Computed values

Compound & Symmetry & System & Theory & Longest Zr–neighbour distance in the first coordination sphere [angstrom] & Mean lateral strain ε$_{lat}$ [%] \\
\hline
Zr$_{2}$Hf$_{2}$Se$_{7}$Te & No. 8 & +2% uniaxial strain parallel to [001] & r²SCAN+D3(BJ) & 2.895 & -0.374 \\